We ran r2SCAN meta-GGA on interstitial C close to the interface of a nitrided SiO₂ layer on 4H-SiC(11-20) (0.9 Å into the 4H-SiC from interface 2, bonded to 1 O at charge +2, bonded to 1 N + 3 Si at charge -2) (remark: one site in one model; one charge is only metastable; not converged with the cell's size; its depth differs with its charge; the same calculation in HSE06 missed its lab check) and found that its E_t − E_v (+2/+1), 4H-SiC is -0.15 eV.